LaYAg₃Zn (Cm, monoclinic), under biaxial strain of -2% in the (100) plane by r2SCAN meta-GGA → distance from zinc to the furthest atom in its first coordination sphere 2.792 Å, out-of-plane strain normal to (100) 2.398 %